Computed values

crystal; space group; method; result
K2Li2SrP2; R-3m; r²SCAN; "theoretical density 1.873 g/cm3; average nearest-neighbor distance ⟨dNN⟩ 2.871 Å; a-axis length 4.488 Å; unit cell dimension c 36.85 Å; mean K-site bond distance (CN = 11) 3.769 Å"
hexagonal La2PtCuGe2 (lanthanum platinum copper germanide); P-6m2, No. 187; r²SCAN; "theoretical density 8.315 g/cm3; average nearest-neighbor distance ⟨dNN⟩ 2.741 Å; a-axis length 4.298 Å; unit cell dimension c 8.510 Å; mean Pt-site bond distance (CN = 3) 2.481 Å"
orthorhombic In4BSb5; Imm2, No. 44; r²SCAN; "theoretical density 5.735 g/cm3; average nearest-neighbor distance ⟨dNN⟩ 2.621 Å; a-axis length 4.425 Å; cell length b 22.32 Å; unit cell dimension c 6.327 Å; mean In-site bond distance (CN = 4) 2.821 Å"
orthorhombic Fe3CoNi2Zn2N2; Fmmm, No. 69; r²SCAN; "theoretical density 7.783 g/cm3; average nearest-neighbor distance ⟨dNN⟩ 2.037 Å; a-axis length 7.511 Å; cell length b 7.527 Å; unit cell dimension c 7.588 Å; average distance from Fe to its 2 nearest neighbors 1.883 Å"
tetragonal Zr-Sc-Au compound ZrScAu2; P4mm, No. 99; r²SCAN; "theoretical density 11.06 g/cm3; average nearest-neighbor distance ⟨dNN⟩ 2.847 Å; average distance from Zr to its 14 nearest neighbors 3.192 Å; average distance from Sc to its 14 nearest neighbors 3.183 Å"
Rb3Ag2AuCl6; C2/m; GGA-PBEsol; "theoretical density 2.925 g/cm3; average nearest-neighbor distance ⟨dNN⟩ 2.525 Å; a-axis length 8.856 Å; cell length b 15.25 Å; unit cell dimension c 7.940 Å; β (conventional cell) 111.0 °"
rhombohedral Ta2ZnC (tantalum zinc carbide); R-3m, No. 166; r²SCAN; "theoretical density 12.85 g/cm3; average nearest-neighbor distance ⟨dNN⟩ 2.334 Å; a-axis length 3.092 Å; unit cell dimension c 20.58 Å; mean Zn-site bond distance (CN = 12) 2.962 Å"
Ti2MoAl; Ama2; r²SCAN; "theoretical density 5.678 g/cm3; average nearest-neighbor distance ⟨dNN⟩ 2.539 Å; a-axis length 5.119 Å; cell length b 7.117 Å; unit cell dimension c 7.021 Å; mean Ti-site bond distance (CN = 14) 2.932 Å"